Computed values

Cu (111), bare, RuO4 adsorbed on a full inhibitor layer of thiophene (bound by thiophene → C4H3S* + ½ H2; 4.7 per nm²), 1.48 nm² cell by r2SCAN+rVV10 (remark: not checked against measurements; it binds more strongly between the inhibitors; the adsorbed precursor is ionized, so this holds only at about one per cell) → molecular adsorption energy, E(surface + molecule) − E(surface) − E(molecule) -1.01 eV